Cu4Ge2TeSSe4 in Cm, 2 + 2 superlattice by r²SCAN -> formation energy -0.26 eV per atom